Compound  Symmetry  Case  Theory  Remark  Result
ordered Ge0.25Si0.75  P-4m2  point defect Pt_i, atomically ordered alloy, each species in equilibrium with its pure elemental phase  rev-vdW-DF2 with HSE06 band edges  a lower state may be missing; not checked against measurements  E_form (EF at midgap) 1.38 eV; stable charge state q at midgap EF 0.00 e
Y on Al's site near the interface of amorphous Al2O3 on amorphous InGaZnO4  -  0.5 Å into the amorphous InGaZnO4 from interface 2, at a site bonded to 4 O, Fermi level at the VBM of amorphous InGaZnO4, against hcp Y and fcc Al  HSE06  one site in one model; includes a wider rearrangement of the stack; not converged with the cell's size; a hybrid's energy for a metal is a doubtful reference; not checked against measurements  E_f (q = 0) 0.27 eV